Calculated properties

Task: estimate the r²SCAN result for PdCu₅Sn₂ (Pm) (-1% uniaxial strain along [100]).
Answer: lattice constant a 4.726 Å, lattice constant b 4.397 Å, lattice constant c 5.530 Å, density 9.561 g/cm³, mean distance to the nearest neighbour 2.626 Å and shortest distance from Cu to its first shell of neighbours 2.569 Å